DFT results

Task: estimate the r²SCAN result for Bi3 O12 Sb1 W2 in P1 (remark: signs depend on the cell's orientation).
Answer: piezoelectric constant e31 0.41 C/m2, piezoelectric constant e32 1.31 C/m2, piezoelectric constant e33 -1.38 C/m2, piezoelectric constant e34 0.67 C/m2, piezoelectric constant e35 -0.20 C/m2 and piezoelectric constant e36 0.18 C/m2

Task: estimate the r²SCAN result for Na3 P1 S4 in I-43m (remark: signs depend on the cell's orientation).
Answer: piezoelectric constant e14 -1.00 C/m2

Q: What does r²SCAN give for Ge2 O7 Sr2 Zn1 in P-42_1m (remark: signs depend on the cell's orientation)?
A: The piezoelectric constant e14 is 0.13 C/m2 and the piezoelectric constant e36 is -0.04 C/m2.

Q: What does r2SCAN+rVV10 and r2SCAN give for Al1 Ba2 La1 S5 in Cmc2_1 (remark: signs depend on the cell's orientation)?
A: The piezoelectric constant e15 is 0.04 C/m2, the piezoelectric constant e24 is 0.07 C/m2, the piezoelectric constant e31 is -0.03 C/m2, the piezoelectric constant e32 is 0.20 C/m2 and the piezoelectric constant e33 is -0.05 C/m2.

Q: What does r2SCAN+rVV10 and r2SCAN give for Cu2MoTe4 in I-42m (remark: signs depend on the cell's orientation)?
A: The piezoelectric constant e14 is -0.09 C/m2 and the piezoelectric constant e36 is 0.04 C/m2.

Task: estimate the r²SCAN result for swedenborgite NaBe4SbO7 (remark: signs depend on the cell's orientation).
Answer: piezoelectric constant e15 0.14 C/m2, piezoelectric constant e31 0.13 C/m2 and piezoelectric constant e33 -0.26 C/m2

Task: estimate the r²SCAN result for Ag5 F2 S4 V1 in Amm2 (remark: signs depend on the cell's orientation).
Answer: piezoelectric constant e15 -0.63 C/m2, piezoelectric constant e24 0.45 C/m2, piezoelectric constant e31 -0.31 C/m2, piezoelectric constant e32 0.05 C/m2 and piezoelectric constant e33 -0.47 C/m2

Q: What does r2SCAN+rVV10 and r2SCAN give for LiTcO4·3H2O in P6_3mc (remark: signs depend on the cell's orientation)?
A: The piezoelectric constant e15 is -0.02 C/m2, the piezoelectric constant e31 is 0.05 C/m2 and the piezoelectric constant e33 is 0.04 C/m2.

Task: estimate the r²SCAN result for AgZnAsS3 in Cc (remark: signs depend on the cell's orientation).
Answer: piezoelectric constant e31 0.16 C/m2, piezoelectric constant e32 0.31 C/m2, piezoelectric constant e33 0.40 C/m2 and piezoelectric constant e35 0.02 C/m2

Task: estimate the r²SCAN result for Ag2 Be1 Ge1 O4 in I-4 (remark: signs depend on the cell's orientation).
Answer: piezoelectric constant e14 0.28 C/m2, piezoelectric constant e15 0.10 C/m2, piezoelectric constant e31 0.31 C/m2 and piezoelectric constant e36 0.08 C/m2

Task: estimate the r²SCAN result for afwillite (Ca3Si2O6(OH)2·2H2O) (remark: signs depend on the cell's orientation).
Answer: piezoelectric constant e31 -0.43 C/m2, piezoelectric constant e32 -0.45 C/m2, piezoelectric constant e33 -0.39 C/m2 and piezoelectric constant e35 -0.04 C/m2

Task: estimate the r²SCAN result for As7 Ga8 P1 in F-43m (remark: signs depend on the cell's orientation).
Answer: piezoelectric constant e14 0.23 C/m2

Task: estimate the r2SCAN+rVV10 and r2SCAN result for BaAu2GeSe2S2 in C2 (remark: signs depend on the cell's orientation).
Answer: piezoelectric constant e14 0.11 C/m2, piezoelectric constant e16 -0.04 C/m2, piezoelectric constant e21 -0.15 C/m2, piezoelectric constant e22 -0.18 C/m2, piezoelectric constant e23 0.21 C/m2 and piezoelectric constant e25 -0.04 C/m2

Task: estimate the r²SCAN result for Al4 Ba1 O7 in Pmn2_1 (remark: signs depend on the cell's orientation).
Answer: piezoelectric constant e15 0.15 C/m2, piezoelectric constant e24 0.42 C/m2, piezoelectric constant e31 0.38 C/m2, piezoelectric constant e32 0.26 C/m2 and piezoelectric constant e33 1.80 C/m2

Task: estimate the r2SCAN+rVV10 and r2SCAN result for K1 P1 in P2_12_12_1 (remark: signs depend on the cell's orientation).
Answer: piezoelectric constant e14 0.08 C/m2, piezoelectric constant e25 0.26 C/m2 and piezoelectric constant e36 -0.10 C/m2

Task: estimate the r²SCAN result for CdIn2GeN4 in I-42m (remark: signs depend on the cell's orientation).
Answer: piezoelectric constant e14 -0.65 C/m2 and piezoelectric constant e36 -0.55 C/m2

Q: What does r²SCAN give for Na2 O7 Te1 U1 in Ama2 (remark: signs depend on the cell's orientation)?
A: The piezoelectric constant e15 is -0.24 C/m2, the piezoelectric constant e24 is -0.08 C/m2, the piezoelectric constant e31 is -0.39 C/m2, the piezoelectric constant e32 is -0.34 C/m2 and the piezoelectric constant e33 is -0.45 C/m2.

Task: estimate the r2SCAN+rVV10 and r2SCAN result for Ca2MgBiSb in Cmc21 (remark: signs depend on the cell's orientation).
Answer: piezoelectric constant e15 -0.04 C/m2, piezoelectric constant e24 -0.15 C/m2, piezoelectric constant e31 0.23 C/m2, piezoelectric constant e32 -0.60 C/m2 and piezoelectric constant e33 0.92 C/m2

Q: What does r²SCAN give for Al1 As1 S1 Zn1 in R3m (remark: signs depend on the cell's orientation)?
A: The piezoelectric constant e15 is -0.04 C/m2, the piezoelectric constant e22 is -0.05 C/m2, the piezoelectric constant e31 is -0.14 C/m2 and the piezoelectric constant e33 is -0.18 C/m2.

Q: What does r²SCAN give for SrGeS2 in Pm (remark: signs depend on the cell's orientation)?
A: The piezoelectric constant e31 is -0.15 C/m2, the piezoelectric constant e32 is -0.05 C/m2, the piezoelectric constant e33 is -0.23 C/m2 and the piezoelectric constant e35 is -0.26 C/m2.

Q: What does r2SCAN+rVV10 and r2SCAN give for TeS2 in C2 (remark: signs depend on the cell's orientation)?
A: The piezoelectric constant e34 is -0.34 C/m2 and the piezoelectric constant e36 is 0.06 C/m2.

Task: estimate the r²SCAN result for N1 O2 Sr1 Ta1 in Cc (remark: signs depend on the cell's orientation).
Answer: piezoelectric constant e11 -0.79 C/m2, piezoelectric constant e12 -4.16 C/m2, piezoelectric constant e13 -3.08 C/m2, piezoelectric constant e15 3.80 C/m2, piezoelectric constant e24 0.38 C/m2 and piezoelectric constant e26 0.95 C/m2

Q: What does r²SCAN give for Be3 O4 Sr1 in P-62c (remark: signs depend on the cell's orientation)?
A: The piezoelectric constant e11 is 0.09 C/m2.

Task: estimate the r2SCAN+U and HSE06 result for FeV(P2O7)2 in P1 (remark: signs depend on the cell's orientation).
Answer: piezoelectric constant e21 -0.06 C/m2, piezoelectric constant e22 -0.01 C/m2, piezoelectric constant e23 0.02 C/m2, piezoelectric constant e24 -0.16 C/m2, piezoelectric constant e25 -0.02 C/m2 and piezoelectric constant e26 0.03 C/m2